Calculated properties

With r2SCAN, we obtain for a Ga atom (neighbours O at 1.80, 1.81, 1.83 and 1.93 Å; nearest metal Ga at 2.85 Å; 1.8 Å from the defect) at an O vacancy (charge +2; the missing O was bonded to 2 Ga and 1 Zn; nearest metals Ga at 1.8 Å, Zn at 2.0 Å, Ga at 2.1 Å, Ga at 3.3 Å and Ga at 3.7 Å) in amorphous InGaZnO4 of low density (5.53 g/cm³) (remark: not checked against measurements; a learned potential made the glass; without the cell's charged background, about 0.2 eV higher per unit of positive charge; with the core hole its sign may differ) an initial-state Ga 1s binding-energy shift (relative to its element's mean in the defect-free film) of 0.21 eV and an initial-state Ga 1s binding-energy shift (relative to the same atom without the defect) of 0.68 eV.